| Crystal | Symmetry | Theory | Remark | ΔE_mix vs. Fd3̄m In₂Si₂O₇ and Fd3̄m Sc₂Si₂O₇ [meV atom⁻¹] |
|---|---|---|---|---|
| ScIn₃Si₄O₁₄ | R3̄m | HSE06 | doubtful: it includes the strain energy of another functional's geometry | 6.24 |